First-principles data

formula, space group, functional, result
FeRu3, "Pmm2, No. 25", r²SCAN, mean Bader effective charge Q_B of Fe 0.45 e; mean Bader effective charge Q_B of Ru -0.15 e
LiYbSb, "Pnma, No. 62", r²SCAN, mean Bader effective charge Q_B of Li 0.85 e; mean Bader effective charge Q_B of Yb 1.32 e; mean Bader effective charge Q_B of Sb -2.17 e
C32H40N2O4, "P1, No. 1", r2SCAN+rVV10, mean Bader effective charge Q_B of C 0.11 e; mean Bader effective charge Q_B of H 0.07 e; mean Bader effective charge Q_B of O -1.24 e; mean Bader effective charge Q_B of N -0.84 e
Cu2O, Pn-3m, r²SCAN, mean Bader effective charge Q_B of Cu 0.57 e; mean Bader effective charge Q_B of O -1.14 e
TmNiC2, "Amm2, No. 38", r²SCAN, mean Bader effective charge Q_B of Tm 1.82 e; mean Bader effective charge Q_B of Ni 0.12 e; mean Bader effective charge Q_B of C -0.97 e
Ba6Sb2AsN, "P21/c, No. 14", r2SCAN+rVV10, mean Bader effective charge Q_B of Ba 1.26 e; mean Bader effective charge Q_B of Sb -1.89 e; mean Bader effective charge Q_B of As -1.87 e; mean Bader effective charge Q_B of N -1.90 e
La2Y3Rh2, "C2/m, No. 12", r²SCAN, mean Bader effective charge Q_B of La 0.72 e; mean Bader effective charge Q_B of Y 1.09 e; mean Bader effective charge Q_B of Rh -2.35 e
A15 V3Pt, Pm-3n, r²SCAN, mean Bader effective charge Q_B of V 0.77 e; mean Bader effective charge Q_B of Pt -2.31 e
Mn2Pt9Cu, "P4/mmm, No. 123", r²SCAN, mean Bader effective charge Q_B of Mn 1.13 e; mean Bader effective charge Q_B of Pt -0.31 e; mean Bader effective charge Q_B of Cu 0.50 e
Ta2VB6, P6/mmm, r²SCAN, mean Bader effective charge Q_B of Ta 1.54 e; mean Bader effective charge Q_B of V 1.29 e; mean Bader effective charge Q_B of B -0.73 e
Rb4Np3PuO12, "C2/m, No. 12", r2SCAN+U, mean Bader effective charge Q_B of Rb 0.84 e; mean Bader effective charge Q_B of Np 2.74 e; mean Bader effective charge Q_B of Pu 2.47 e; mean Bader effective charge Q_B of O -1.17 e
Na2AgAs, "Cmcm, No. 63", r²SCAN, mean Bader effective charge Q_B of Na 0.82 e; mean Bader effective charge Q_B of Ag -0.30 e; mean Bader effective charge Q_B of As -1.33 e
BaAu3As3, "Pm-3n, No. 223", r2SCAN+rVV10, mean Bader effective charge Q_B of Ba 1.50 e; mean Bader effective charge Q_B of Au -0.49 e; mean Bader effective charge Q_B of As -0.02 e
YbMn2Ge2, I4/mmm, r²SCAN, mean Bader effective charge Q_B of Yb 1.44 e; mean Bader effective charge Q_B of Mn 0.43 e; mean Bader effective charge Q_B of Ge -1.15 e
CoNiPd2, "P-1, No. 2", r²SCAN, mean Bader effective charge Q_B of Co 0.43 e; mean Bader effective charge Q_B of Ni 0.16 e; mean Bader effective charge Q_B of Pd -0.30 e
Ca2Cu4GeSi3, "P-4m2, No. 115", r²SCAN, mean Bader effective charge Q_B of Ca 1.39 e; mean Bader effective charge Q_B of Cu -0.40 e; mean Bader effective charge Q_B of Ge -0.25 e; mean Bader effective charge Q_B of Si -0.32 e